Calculated properties

Crystal	Symmetry	Case	Method	Remark	Result
sphalerite ZnSe	-	ε_biax = -2% in the (001) plane	DFT (r2SCAN)	-	energy relative to the unstrained cell 5.003 meV/atom; mean in-plane stress, positive in tension -1.710 GPa
AlH3	R-3c	-1% biaxial strain in the (10-10) plane	DFT (PBE)	-	energy relative to the unstrained cell 0.505 meV/atom; mean in-plane stress, positive in tension -0.935 GPa
ordered CdS0.5Se0.5	P-4m2	ε_biax = -0.8% in the (001) plane	Stillinger-Weber (force field)	-	energy relative to the unstrained cell 1.120 meV/atom; mean in-plane stress, positive in tension -0.864 GPa
ordered Mg0.5Zn0.5Se	R-3m	+2% (0001) biaxial strain, out-of-plane dimension fixed	DFT (PBE)	-	energy relative to the unstrained cell 7.336 meV/atom; mean in-plane stress, positive in tension 2.908 GPa
GaSb-I	-	+2% (001) biaxial strain, out-of-plane dimension fixed	DFT (PBE)	-	energy relative to the unstrained cell 7.442 meV/atom; mean in-plane stress, positive in tension 1.877 GPa
PdLi2O2	Immm	uniaxial strain ∥ [010]: -2.25%, transverse dimensions constant	MACE-MPA-0 (machine-learned potential)	-	energy relative to the unstrained cell 2.483 meV/atom; uniaxial stress, positive in tension -3.345 GPa
CrB-type NiB	-	ε_biax = -1.6% in the (100) plane	PET-OMAD-S (machine-learned potential)	-	energy relative to the unstrained cell 4.671 meV/atom; mean in-plane stress, positive in tension -6.108 GPa
ordered Si0.5Sn0.5	P-6m2	+2.25% (0001) biaxial strain, out-of-plane dimension fixed	DFT (PBEsol)	-	energy relative to the unstrained cell 11.78 meV/atom; mean in-plane stress, positive in tension 3.088 GPa
α-NiS	P6_3/mmc	uniaxial [1-100] strain of -2.4%	MACE-MPA-0 (machine-learned potential)	-	energy relative to the unstrained cell 2.250 meV/atom; uniaxial stress, positive in tension -2.298 GPa
LaAuGe	P63mc	-0.75% biaxial strain in the (0001) plane	DFT (PBEsol)	-	energy relative to the unstrained cell 1.453 meV/atom; mean in-plane stress, positive in tension -1.225 GPa
face-centered cubic Ag	-	ε_biax = +0.75% in the (001) plane	PBEsol+SOC	doubtful: the k-mesh, or the interpolation on it, may be too coarse	energy relative to the unstrained cell -0.064 meV/atom; mean in-plane stress, positive in tension 0.022 GPa
2H-SnS2	-	+1.6% (0001) biaxial strain, out-of-plane dimension fixed	MACE-MPA-0+D3(BJ) (machine-learned potential)	-	energy relative to the unstrained cell 6.420 meV/atom; mean in-plane stress, positive in tension 2.761 GPa